First-principles data

When Li₄Ba₂AsP₃ (Amm2) is calculated with DFT (LDA), the formation energy is -0.93 eV per atom.
When RbTlIn₂I₃Cl (Pm) is calculated with mBEEF, the formation energy is -1.02 eV per atom.
When Sc6S5 (C2/m) is calculated with r2SCAN+D3(BJ), the formation energy is -2.05 eV per atom.
We ran DFT (LDA) on MnFe5PdNi3 (P4mm) (remark: doubtful: it includes the strain energy of another functional's geometry) and found that its formation energy is 0.14 eV per atom.
We ran OFR2 on CrRu5Si4 (P4/mmm) (remark: not the ground state; doubtful: it includes the strain energy of another functional's geometry) and found that its formation energy is -0.47 eV per atom.
When CaY₂Te₃ (Immm) is calculated with mBEEF (remark: doubtful: it includes the strain energy of another functional's geometry), the formation energy is -1.53 eV per atom.
When BaCdOS (P6₃mc) is calculated with DFT (r2SCAN), the formation energy is -1.91 eV per atom.
When Cu₂ZnSiTe₄ (P1) is calculated with DFT (r2SCAN), the formation energy is -0.23 eV per atom.
We ran r2SCAN+D3(BJ)-ATM on CdHg2Se2Te (Cmc21) (remark: doubtful: it includes the strain energy of another functional's geometry) and found that its formation energy is -0.35 eV per atom.
When LaCrSe₃ (Pnma) is calculated with DFT-PBEsol, the formation energy is -1.28 eV per atom.
We ran MACE-MPA-0 (machine-learned potential) on a sheet of InGe6Te8 (R-3) (1 layer) (remark: doubtful: it includes the strain energy of another functional's geometry) and found that its formation energy is -0.06 eV per atom.
When Ga₅AlP₂As₄ (Cm) is calculated with PET-OMat-S (machine-learned potential), the formation energy is -0.38 eV per atom.
We ran r2SCAN+D3(BJ)-ATM+SOC on Sc3SiSe2 (Immm) (remark: doubtful: it includes the strain energy of another functional's geometry) and found that its formation energy is -1.59 eV per atom.
When FeCo3Ni3 (R3m) is calculated with DFT-PBEsol, the formation energy is 0.02 eV per atom.
We ran DFT-PBEsol on FeB-type ZrGe and found that its formation energy is -0.91 eV per atom.
We ran SOGGA on MgZn₃In₄As₄Se₄ (R3m) and found that its formation energy is -0.40 eV per atom.
We ran SevenNet-0 (machine-learned potential) on Ca₆CuPd₂Au₃ (Cmmm) and found that its formation energy is -0.66 eV per atom.
We ran DFT-PBEsol on RuRhCo (I4mm) and found that its formation energy is 0.10 eV per atom.
When a sheet of Zr3TaSe8 (R-3m) (1 layer) is calculated with r2SCAN+rVV10, the formation energy is -1.31 eV per atom.
When a 2D sheet of Ca₂PbI₆ (P-31m) (1-layer-thick film) is calculated with vdW-DF3-opt1 (remark: doubtful: it includes the strain energy of another functional's geometry), the formation energy is -1.60 eV per atom.
We ran hybrid DFT (HSE06) on UNCl (P4/nmm) (remark: doubtful: it includes the strain energy of another functional's geometry) and found that its formation energy is -2.03 eV per atom.
We ran hybrid DFT (HSE06) on Hg₄Sr₃ZnO₈ (R-3m) and found that its formation energy is -1.43 eV per atom.
We ran hybrid DFT (HSE06) on Nb₄Co₃Ni₃Al₂ (Pm) and found that its formation energy is -0.12 eV per atom.
When Ag₄Hg₂SiGeS₆Te₂ (Pm) is calculated with OFR2 (remark: doubtful: it includes the strain energy of another functional's geometry), the formation energy is -0.25 eV per atom.